{"formula": "AgBaSeF", "sg": "P4/nmm, tetragonal", "xc": "DFT (r2SCAN)", "density [g/cm³]": 6.33, "energy above competing phases [meV/atom]": -55, "cohesive energy [eV/atom]": 4.36}
{"formula": "Li4Lu3YO8", "sg": "P-4m2, tetragonal", "xc": "DFT (r2SCAN)", "volume [Å³ per atom]": 12.0}